DFT results

Q: What does r²SCAN-D4//PBE0-D3(BJ) give for the gas-phase reaction GaH2(OMe) → GaH + MeOH (remark: not checked against measurements)?
A: The reaction enthalpy at 298 K is 147.0 kJ mol⁻¹.

Task: estimate the RPBE result for interstitial O at the Σ9 (114)[1-10] symmetric tilt grain boundary in bcc W (one O atom per 0.21 nm² of boundary, pulled along its normal at 0 K with the lateral lattice held, 34-site bicrystal 4.5 Å across at its narrowest with boundaries 13 Å apart, strain counted from the clean bicrystal's length, tension positive).
Answer: normal stress at 14.25% strain 24.8 GPa

Task: estimate the PBEsol on HSE06 geometries result for the Vac(N)–Fe(Ga) center in GaN (charge 0, spin 2, about Cs symmetry, nucleus: N with 3 Ga at 1.92 to 1.95 Å and 1 Fe at 1.99 Å, 1.99 Å from the atom with the most spin).
Answer: isotropic hyperfine parameter A_iso of ¹⁴N 3.01 MHz, ¹⁴N anisotropic hyperfine constant b (A∥ = a + 2b) 0.66 MHz, quadrupolar coupling constant CQ for nitrogen-14 -0.73 MHz and site spin magnetisation (Voronoi-cell integration) 0.137 electrons

Task: estimate the harmonic transition-state theory on rev-vdW-DF2 result for SiH3F(ads) → SiH3(ads) + F(ads) on the Mo(321) surface (remark: this method missed its lab check on barriers; it probably has a faster way to split; only an estimate, as no saddle converged).
Answer: log10 of the forward rate constant in s⁻¹ at 200 °C 5.7, log10 of the forward rate constant in s⁻¹ at 300 °C 6.9, log10 of the forward rate constant in s⁻¹ at 400 °C 7.8, log10 of the reverse rate coefficient in s⁻¹ per surface site at 300 °C, for unit coverages of the reacting species -1.6 and base-10 logarithm of the reactive sticking coefficient at 300 °C 0.0

Task: estimate the PBEsol + Landauer transport result for the hcp Ru(0001)/3.5 B atoms per nm²/hcp Ru(0001) junction (bottom-to-top order, close-packed directions parallel) (remark: the same calculation in r2SCAN missed its lab check on sharp joins of pure metals; an idealized interface).
Answer: ASR (area-specific resistance) 0.394 fΩ m², average reflection probability R 40.0 % and Landauer conductance per unit area 1.015 ×10¹⁵ S/m²

Task: estimate the r²SCAN+rVV10//rev-vdW-DF2 result for the splitting of SiH2CH3* into CH3* and SiH2* on the NbSi2(10-12) surface with silicon as the outermost layer (remark: the same calculation in rev-vdW-DF2 missed its lab check).
Answer: activation energy (Ea) relative to the adsorbed reactant state 1.20 eV

Q: What does r2SCAN meta-GGA give for a free-standing (100) nanofilm (thickness 0.77 nm) of orthorhombic NiSi (space group Pnma) (12 atomic planes, both surfaces ending in Si 0.87 Å above the adjacent Ni plane as cut, ordered Cl overlayer adsorbed on the upper surface at a coverage of 5.4 atoms nm⁻²) (remark: not checked against measurements)?
A: The adsorption energy per Cl atom relative to ½ Cl2 (negative = bound, no ZPE) is -2.33 eV.

Q: What does r²SCAN+SOC + Boltzmann transport with a constant relaxation time give for CaIr2Ge2 (space group I4/mmm) (r2SCAN structure) (remark: the same calculation in r2SCAN missed its lab check on Hall coefficients for a constant mean free path)?
A: The ordinary Hall coefficient R0 at 295 K in a weak field parallel to a (negative for electron-like carriers) is 3.91 ×10⁻¹⁰ m³/C, the ordinary part of the weak-field Hall coefficient at 295 K for H//c (RH < 0 if electron-like) is -0.993 ×10⁻¹⁰ m³/C and the 295 K ordinary Hall coeff. (low field, avg. over directions, − for electrons, + for holes) is 2.27 ×10⁻¹⁰ m³/C.

Q: What does ωB97M-V//ωB97X-D3(BJ) give for the gas-phase dissociation Bi(vinyl)3⁺ → Bi(vinyl)2⁺ + C2H3 (remark: not checked against measurements)?
A: The dissociation energy (T = 0 K) is 1.43 eV.

Q: What does r²SCAN+rVV10 give for a free-standing (10-10) film of 6 cation layers cut from α (corundum, R-3c) Ga2O3 (indexed on a 5.0 × 5.0 × 13.4 Å cell, bare) (remark: not checked against measurements)?
A: The ⟨dM–O⟩ for surface μ_2-O is 1.82 angstrom, the mean Bader charge qB of μ_2-O at the surface is -1.23 e, the ⟨dM–O⟩ for surface μ_3-O is 1.95 angstrom, the mean Bader charge qB of μ_3-O at the surface is -1.23 e, the ⟨dM–O⟩ for surface μ_4-O is 1.97 angstrom and the mean Bader charge qB of μ_4-O at the surface is -1.33 e.

Task: estimate the r²SCAN-D4/SMD//B3LYP-D4 with no outer waters result for the aqueous conversion of [HfF2(H2O)6]²⁺ (dodecahedral, singlet) to [HfF2(H2O)5]²⁺ (capped trigonal prismatic, singlet) (any H2O consumed or released counted as liquid water) (remark: not checked against measurements).
Answer: standard Gibbs energy change at 25 °C 6.5 kJ mol⁻¹

Q: What does PBEsol ΔSCF on r²SCAN geometries give for the Vac(O)–Vac(O) center in α-SnO (charge +2, atom: Sn with 2 O at 2.18 to 2.20 Å, 2.1 Å from the defect) (remark: such values missed their lab check, which had only other elements; less sure, as charge may have moved towards the hole)?
A: The Sn 3d core-level shift relative to the perfect crystal is -0.21 eV.